DFT results

compound; system; method; remark; log10(R_Ru(0001)/R_SiO2) for uptake at 150 °C; log10(R_Ru(0001)/R_SiO2) for uptake at 250 °C; log10(R_Ru(0001)/R_SiO2) for uptake at 350 °C
pair of bare Ru(0001) and, as its reference, amorphous SiO2 with 4.1 OH/nm²; "initial uptake of bis(cyclopentadienyl)ruthenium after the inhibitor aniline (100 Pa; a layer with a one-molecule gap in each cell wherever it stays), precursor pressure at the surface 10 Pa"; transition-state theory on r2SCAN+rVV10 (no better than guessing on published processes); "this method missed its lab check on sticking probabilities; first steps on ideal surfaces, not a film's selectivity; one patch of a glass that a learned potential made; the slab has a lower form; this approach missed its lab check on selectivity; uptake on Ru(0001) may be too high"; 18.2; 14.6; 12.2